First-principles data

At the PBE+D3(BJ) level, Hf2ZrS5Te (space group P3m1) (+2.4% biaxial strain in the (0001) plane, other dimensions held) shows a mean distance to the closest neighbouring atom of 2.596 angstrom, a minimum distance from S to its nearest neighbors of 2.522 angstrom and a longest S bond length in the first coordination shell of 2.585 angstrom. According to DFT (PBEsol), a sheet of BO2N (-0.5% uniaxial strain in its plane, at right angles to a shortest lattice vector) has a strain energy per atom of 0.293 meV/atom and a σ_2D (uniaxial, tensile positive) of -0.707 N/m. At the DFT (PBEsol) level, monoclinic TaNb2VO10 (space group #6) (-1% [010] uniaxial strain) shows an orientationally averaged effective hole mass (harmonic average) of 2.801 m_0, a strain energy per atom of 1.001 meV/atom and a stress along the uniaxial loading direction (positive for tension) of -2.213 GPa. At the optB88-vdW level, tetragonal TaAg (space group #129) shows a mean density of states in a window of roughly ±0.2 eV centred on E_F of 0.783 states/eV per atom and an average Fermi velocity of 4.296 10⁵ m/s. According to MACE-MPA-0 (machine-learned potential), GaB2As3 (space group P3m1) has a volume per atom of 16.6 Å³ per atom. According to GW (G₀W₀@PBE), rhombohedral YAlPAs (space group #160) has a theoretical minimum direct energy gap of 2.415 eV. According to DFT (PBEsol), LuAuGe (space group P63mc) (+0.5% uniaxial strain along [0001]) has a strain energy per atom of 0.239 meV/atom and a stress along the uniaxial loading direction (positive for tension) of 0.769 GPa. At the PET-OMat-S (machine-learned potential) level, orthorhombic ordered Zr0.5Ti0.5Pb (space group #51) (+3% [100] uniaxial strain) shows a volume per atom of 23.1 Å³ per atom. At the PET-OMat-S (machine-learned potential) level, Fe2CoIn (space group P4/mmm) shows a Voigt–Reuss–Hill shear modulus of 53.43 GPa, an isotropic Young's modulus in the Voigt–Reuss–Hill (VRH) scheme of 141.6 GPa, a c11 of 169.0 GPa, a c12 of 139.0 GPa, a c13 of 100.9 GPa and a c33 of 195.5 GPa. At the DFT-LDA level, tetragonal BiRuO3 (space group #99) (at 5 GPa) shows a mean density of states in a window of roughly ±0.2 eV centred on E_F of 0.570 states/eV per atom. According to DFT-LDA, cubic ordered Ba0.5Sr0.5TiO3 (space group #225) has a volume per atom of 11.9 Å³ per atom. At the DFT (PBE) level, tetragonal SnCdO2 (space group #99) (at 1.5 GPa) shows a theoretical energy gap of 0.40 eV. At the DFT (PBEsol) level, diaboleite (H4Pb2CuO4Cl2) ((001) biaxial strain, ε = -2%) (remark: doubtful) shows a highest spin magnetic moment among all atomic sites of 0.600 Bohr magnetons and a strain energy per atom of 4.125 meV/atom. According to DFT (PBEsol), MgZn5S6 (space group R3) has an orientationally averaged effective hole mass (harmonic average) of 0.472 m_0. According to DFT (PBE), monoclinic Cu3PS4 (space group #7) has a mean density of states in a window of roughly ±0.4 eV centred on E_F of 0.488 states/eV per atom. At the DFT (PBEsol) level, orthorhombic SrPbPBr (space group #25) shows a formation energy from the elements of -0.78 eV atom⁻¹. At the DFT (PBE) level, tetragonal CaMgF4 (space group #123) (remark: doubtful: the cell is unstable against strain in DFT) shows a c11 of 142.1 GPa, a c12 of 92.40 GPa, a c13 of 37.44 GPa, a c33 of 199.6 GPa and a c44 of -18.23 GPa. At the r2SCAN meta-GGA level, Sn2CSi5 (space group Cmm2) (at 2 GPa) shows a unit-cell parameter a of 7.565 angstrom, a cell length b of 7.707 angstrom, a lattice parameter c of 5.475 angstrom, a calculated density of 4.056 g/cm^3, a mean distance to the closest neighbouring atom of 2.198 angstrom and a minimum distance from Sn to its nearest neighbors of 2.280 angstrom. At the DFT (PBE) level, hexagonal Ir11Ni (space group #187) (-1.2% [1-100] uniaxial strain) shows a unit-cell parameter a of 2.714 angstrom, a lattice parameter c of 26.55 angstrom, a calculated density of 21.15 g/cm^3, a mean distance to the closest neighbouring atom of 2.684 angstrom, a minimum distance from Ir to its nearest neighbors of 2.595 angstrom and a longest Ir bond length in the first coordination shell of 2.748 angstrom. At the r²SCAN+D3(BJ) level, hexagonal ZnAl2GeO6 (space group #187) (at 3 GPa) shows a ΔV/V of -2.288 %. According to DFT (PBE), GaAs ((110) biaxial strain, ε = +1.5%) has a lowest optical phonon frequency at Γ (imaginary shown as negative) of 241.6 cm-1. At the r2SCAN meta-GGA level, rhombohedral HfSnO4 (space group #166) shows a theoretical minimum direct energy gap of 3.268 eV. At the DFT (PBEsol) level, orthorhombic MnFe2NiB2 (space group #42) (sheared by +5.4% between the [100] and [010] axes) shows a mean density of states in a window of roughly ±0.2 eV centred on E_F of 0.638 states/eV per atom, an electron spin polarization in an energy window around E_F of 8.09 %, a highest spin magnetic moment among all atomic sites of 1.906 Bohr magnetons, a strain energy per atom of 12.12 meV/atom and a shear stress τ of 8.246 GPa. According to PET-MAD-S 1.6 (machine-learned potential), double perovskite Sr2MgWO6 (space group #87) (at 5 GPa) has a volume per atom of 12.0 Å³ per atom.